DFT results

When gaseous WCl3Br (name: bromotrichlorotungsten) is calculated with r2SCAN-D4//ωB97X-D3(BJ) (remark: the singlet is spin-contaminated, so the true gap is probably about twice this), the electronic energy of the singlet state with respect to the triplet state is 0.37 eV.